Relaxed structures from a DFT study of the gas-phase oxidative addition RhCl3 + CH4 → RhH(CH3)Cl3

They can include metastable forms and fragments. Learned potentials proposed many of the starting structures.

A free molecule (1 C, 3 Cl, 4 H and 1 Rh atoms, triplet), relaxed in ωB97X-D3(BJ):
9
pbc="F F F"
Rh -0.577 -0.416 -0.502
C 0.781 0.434 0.725
H 1.713 -0.115 0.553
H 0.372 0.322 1.735
H 0.848 1.484 0.414
Cl -2.198 0.624 0.647
Cl -0.814 -2.579 0.039
Cl 0.963 -0.409 -2.132
H -1.087 0.656 -1.479
